Calculations on the (001) surface of α-cristobalite BeF2 [P41212] (5.0 Å film) with TPSS (remark: doubtful: it includes the strain energy of another functional's geometry) yield a surface energy σ of 0.71 J/m². With GGA-PBEsol, we obtain for Hf at the vanadium position in A15 V3Co (1 in every 24 substituted) a substitutional energy of 0.85 eV. With SCAN, we obtain for Pb3GeO8 [P2] (remark: doubtful: it includes the strain energy of another functional's geometry) a formation energy of -1.16 eV atom⁻¹. With r2SCAN+rVV10, we obtain for the (001) facet of NiAuSn4 [P21/c] (9.9 Å thick film) a density of states within about 0.2 eV of the Fermi energy of 0.474 states/eV per atom. With GGA-PBEsol, we obtain for a neutral Ti vacancy (5-fold site) in Zr5Ti5Ge6 [Amm2] (32-atom cell, from the pure elements) a formation energy E_f of 3.08 eV. Calculations on a neutral Ge vacancy in Ti3Ir2Ge3 [P-62m] (24-atom cell, from the pure elements) with DFT-LDA (remark: doubtful: it includes the strain energy of another functional's geometry) yield a formation energy E_f of 2.71 eV. With r2SCAN meta-GGA, we obtain for a 2D sheet of Hf2ZrS4Se2 [C2] (1L nanosheet) an ionization energy of 6.39 eV. With GGA-PBEsol, we obtain for a (100) surface slab of SrLa4Pt4 (around 10 Å in thickness, indices relative to the ordered structure's axes, outermost La exchanged for Sc) an avg. NN distance rNN of 2.735 Å, a thickness d from the bottommost to the topmost atom of 8.040 Å and a distance from a substituted site to the nearest host atom in the film of 2.553 Å.